First-principles data

Formula; Space group; Theory; Density [g/cm³]; Energy above competing phases [meV/atom]; Cohesive energy [eV/atom]; States at Fermi level [per eV per atom]
WZnAl2; I4/mmm; r²SCAN+rVV10; 8.68; -21; 4.54; 0.07